- MgP4Si2Zn (I-4): HSE06 theoretical band-gap energy 1.99 eV
- Au2F8Pb (P-1): HSE06 theoretical band-gap energy 2.98 eV